TaW3Mo2 in P4/mmm, #123, Fe_W (next to 4 Mo and 4 W), 1/12 substitution / r2SCAN / electronic DOS in a window of about ±0.4 eV centered on the Fermi energy: 0.482 states/eV per atom / spin polarization P close to the Fermi level: 10.35 % / total magnetization of the cell: 2.261 μB / maximum atom-resolved spin moment: 2.673 μB
ZrNi8 in I4/mmm, #139 / SevenNet-0 (machine-learned potential) / V/N: 12 Å³ per atom
Y3ScIn4, (110) slab, roughly 10 Å in thickness, outermost In sites occupied by Ga / LDA / work function: 3.2 eV
Zn4Si3GeO12 in R3 / r2SCAN / V/N: 9 Å³ per atom